With r2SCAN+rVV10, we obtain for SrCd2As2 (space group P-3m1) an energy of formation of -0.78 eV per atom. With r2SCAN meta-GGA, we obtain for strontium aluminum sulfide (SrAl2S4) (space group #70) an energy of formation of -1.70 eV per atom. Calculations on TeSe2 (space group #166) with r2SCAN+rVV10 yield an energy of formation of 0.01 eV per atom. Calculations on sodium mercury chloride (NaHgCl3) (space group #62) with r2SCAN+rVV10 yield an energy of formation of -1.32 eV per atom. Calculations on the Eu-Ir-Sn compound EuIrSn2 (space group #63) with r2SCAN meta-GGA yield an energy of formation of -0.66 eV per atom. Calculations on rubidium silver uranium sulfide (RbAgUS3) (space group #63) with r2SCAN+rVV10 yield an energy of formation of -1.40 eV per atom. With r2SCAN meta-GGA, we obtain for EuHCl (space group #129) an energy of formation of -1.78 eV per atom. Calculations on SbN2F5 (space group #71) with r2SCAN+rVV10 yield an energy of formation of -1.82 eV per atom. With r2SCAN meta-GGA, we obtain for Ho2O2(SO4) (space group #15) an energy of formation of -2.98 eV per atom. Calculations on Y2GeWO8 (space group #82) with r2SCAN meta-GGA yield an energy of formation of -2.97 eV per atom. With r2SCAN+rVV10, we obtain for gold niobium telluride (Au3NbTe4) (space group #215) an energy of formation of -0.24 eV per atom. With r2SCAN meta-GGA, we obtain for monoclinic YbO(OH) an energy of formation of -2.59 eV per atom. Calculations on In2MoSbO8 (space group #65) with r2SCAN+U yield an energy of formation of -1.89 eV per atom. Calculations on scandium indium selenide (ScInSe3) (space group #36) with r2SCAN+rVV10 yield an energy of formation of -1.26 eV per atom. Calculations on SrMn2(P2O7)2 (space group #2) with r2SCAN+U yield an energy of formation of -2.56 eV per atom. Calculations on zinc beryllium sulfide (ZnBeS2) (space group #8) with r2SCAN meta-GGA yield an energy of formation of -1.08 eV per atom. With r2SCAN meta-GGA, we obtain for Ca2CuO2Cl2 (space group I4/mmm) an energy of formation of -2.34 eV per atom. Calculations on LiSr2(CN2)Br3 (space group #227) with r2SCAN meta-GGA yield an energy of formation of -1.67 eV per atom. Calculations on La2Ti2O5S2 (space group #139) with r2SCAN meta-GGA yield an energy of formation of -3.19 eV per atom. With r2SCAN+U, we obtain for magnesium manganese fluoride (Mg2MnF6) (space group #162) an energy of formation of -3.53 eV per atom. Calculations on Pd5Se8 (space group F-43m) with r2SCAN meta-GGA yield an energy of formation of -0.30 eV per atom. Calculations on indium molybdenum oxide (In3MoO7) (space group #4) with r2SCAN+U yield an energy of formation of -1.88 eV per atom. With r2SCAN meta-GGA, we obtain for Y2O2Te (space group #139) an energy of formation of -3.25 eV per atom. With r2SCAN meta-GGA, we obtain for potassium lithium beryllium fluoride (KLiBeF4) (space group #173) an energy of formation of -3.33 eV per atom. Calculations on plutonium bromide (PuBr3) (space group #12) with r2SCAN+rVV10 yield an energy of formation of -1.94 eV per atom. As measured, PuBr3 (Cmcm) has a formation enthalpy of -2.036 eV/atom (298 K). Calculations on zirconium platinum germanide (ZrPtGe) (space group #216) with r2SCAN meta-GGA yield an energy of formation of -1.12 eV per atom. With r2SCAN+rVV10, we obtain for TaS3 (space group P21/m) an energy of formation of -0.96 eV per atom. Calculations on Sr3TaAs3O (space group #62) with r2SCAN+rVV10 yield an energy of formation of -1.69 eV per atom. Calculations on Li2SeO4·H2O (space group #4) with r2SCAN meta-GGA yield an energy of formation of -1.41 eV per atom. When it is measured, the formation enthalpy is -1420 kJ/mol for Li2SeO4(H2O), or -1.4717 eV/atom (single crystal, 298.15 K, solution calorimetry). With r2SCAN+U, we obtain for strontium chromium niobium oxide (Sr2CrNbO6) (space group #225) an energy of formation of -3.13 eV per atom. With r2SCAN+rVV10, we obtain for silver mercury indium sulfide (AgHg2InS4) (space group #8) an energy of formation of -0.36 eV per atom. Calculations on the Ac-Au compound Ac3Au2 (space group #62) with r2SCAN meta-GGA yield an energy of formation of -0.68 eV per atom.